Calculated properties

1. Al2SnO5 (C2/c, No. 15): HSE06 computed smallest direct gap 5.21 eV, computed energy gap including spin-orbit interaction 5.18 eV